Calculated properties

TlIn₂(OH)F₈·H₂O (100) (space group P2₁/m) by r2SCAN+rVV10 (remark: from the mean of two faces 0.6 eV apart; a learned potential puts a cut that couldn't be used 0.10 J/m² lower) → semilocal ionisation energy 8.99 eV, semilocal electron affinity 6.12 eV
RbLiO (001) (space group P4/nmm) by r2SCAN+rVV10 → semilocal ionisation energy 1.30 eV, semilocal electron affinity -1.19 eV
SbO(AsO₄) (space group P2₁/c), (110)-oriented surface, atoms: as cut by r2SCAN+rVV10 → semilocal ionisation energy 8.15 eV, semilocal electron affinity 5.72 eV
TlGaO2(OH)2 (space group P21/c), (001) surface by r2SCAN+rVV10 → semilocal ionisation energy 7.19 eV, semilocal electron affinity 5.44 eV
NiNb₃F₁₈ (001) (space group P-1) by r2SCAN+rVV10 → semilocal ionisation energy 10.28 eV, semilocal electron affinity 9.31 eV
Ba₃Mo₂O₉ (01-12) (space group R-3c), against: GaAs by r2SCAN+U → semilocal ionisation energy 6.15 eV, semilocal electron affinity 2.97 eV
calcium cyanamide (CaCN₂) (space group R-3m), (01-12)-oriented surface by r2SCAN+rVV10 → semilocal ionisation energy 4.92 eV, semilocal electron affinity 1.00 eV
Cs2SiSb2 (space group Ibam), (010) surface by r2SCAN+rVV10 (remark: about 0.5 eV less on a face of like energy) → semilocal ionisation energy 2.52 eV, semilocal electron affinity 1.68 eV
GdYGaAlO₆ (1-12) (space group P-1), against: GaN by r²SCAN → semilocal ionisation energy 7.23 eV, semilocal electron affinity 2.09 eV
ordered In₀.₅GaAl₀.₅O₃ (010) (space group Pna2₁) by r2SCAN+rVV10 → semilocal ionisation energy 8.36 eV, semilocal electron affinity 5.25 eV
AgHg(BF₄)F₆ (0001) (space group R-3) by r2SCAN+rVV10 → semilocal ionisation energy 10.78 eV, semilocal electron affinity 9.20 eV
aluminum sulfide (Al₂S₃) (space group C2/m), (100)-oriented surface by r²SCAN → semilocal ionisation energy 6.41 eV, semilocal electron affinity 4.28 eV
SrHf(BO3)2 (space group P-31c), (10-12) surface by r2SCAN+rVV10 → semilocal ionisation energy 7.36 eV, semilocal electron affinity 1.60 eV
TlBi₂B₅O₁₂ (001) (space group Pnma) by r2SCAN+rVV10 → semilocal ionisation energy 7.68 eV, semilocal electron affinity 5.21 eV
WSiO₅ (001) (space group P4/n) by r2SCAN+U+rVV10 → semilocal ionisation energy 9.08 eV, semilocal electron affinity 5.21 eV
SrZn₃O₄ (150) (space group Cmc2₁) by r2SCAN+rVV10 → semilocal ionisation energy 4.88 eV, semilocal electron affinity 3.12 eV
NaTlAs₄O₁₂ (011) (space group C2/m) by r2SCAN+rVV10 (remark: about 0.7 eV less on a face of like energy) → semilocal ionisation energy 8.73 eV, semilocal electron affinity 6.69 eV
Y4Si2PO8Cl (space group P21/m), (100) surface by r²SCAN → semilocal ionisation energy 3.60 eV, semilocal electron affinity 0.96 eV
Cs₂K₅SbTe₂ (001) (space group I4/mmm) by r2SCAN+rVV10 → semilocal ionisation energy 2.13 eV, semilocal electron affinity 0.66 eV
Nb₂MoO₆(SO₄)₂ (0001) (space group R-3) by r2SCAN+rVV10 → semilocal ionisation energy 9.77 eV, semilocal electron affinity 7.95 eV
CaAlGeN₃ (101) (space group P2₁) by r²SCAN → semilocal ionisation energy 5.28 eV, semilocal electron affinity 1.45 eV
ordered Cs₀.₅Na₀.₅Se (010) (space group Pmc2₁) by r2SCAN+rVV10 → semilocal ionisation energy 2.74 eV, semilocal electron affinity 1.32 eV
potassium amide (KNH₂) (space group P2₁/m), (001)-oriented surface by r2SCAN+rVV10 (remark: about 1.0 eV less on a face of like energy) → semilocal ionisation energy 4.00 eV, semilocal electron affinity 1.31 eV
InNbF₈ (001) (space group P-1) by r2SCAN+rVV10 → semilocal ionisation energy 10.63 eV, semilocal electron affinity 4.89 eV
PbMgGa2O4(OH)4 (space group P-1), (100) surface by r2SCAN+rVV10 → semilocal ionisation energy 7.57 eV, semilocal electron affinity 5.09 eV
ZnNiF₆ (01-12) (space group R-3) by r2SCAN+rVV10 → semilocal ionisation energy 10.21 eV, semilocal electron affinity 8.31 eV
NiSc2RuTe2 (space group I-42d), (110) surface by r2SCAN+rVV10 → semilocal ionisation energy 3.53 eV, semilocal electron affinity 3.07 eV
Cs₂MgGeTe₂Se₂ (110) (space group P-42₁m) by r²SCAN → semilocal ionisation energy 3.27 eV, semilocal electron affinity 1.54 eV
CsMo₆O₁₆F₅ (001) (space group C2) by r2SCAN+rVV10 → semilocal ionisation energy 9.21 eV, semilocal electron affinity 6.34 eV
CaDy₂O₄ (100) (space group Fd-3m), against: CdTe by r2SCAN+rVV10 (remark: 4f levels left out) → semilocal ionisation energy 5.33 eV, semilocal electron affinity 0.70 eV
Rb4LiSc2CuP4 (space group P-42m), (001) surface by r2SCAN+rVV10 → semilocal ionisation energy 1.36 eV, semilocal electron affinity -0.18 eV
PbZnH₆F₁₂ (10-11) (space group R-3) by r2SCAN+rVV10 (remark: a learned potential puts a cut that couldn't be used 0.23 J/m² lower) → semilocal ionisation energy 9.69 eV, semilocal electron affinity 5.76 eV